Computed values

In substituting for P near the interface between Al₂O₃ and In-terminated InP(001), 7.8 Å into the InP from interface 2, the lower cation-terminated (001) face of InP against Al2O3, at a site bonded to 4 In
functional: HISS
remark: one site in one model; shallow levels aren't counted; includes a wider rearrangement of the stack; its depth differs with its charge
equilibrium charge state with EF = E_VBM of InP: 4 e
stable charge q at the InP conduction-band edge Fermi level position: -2 e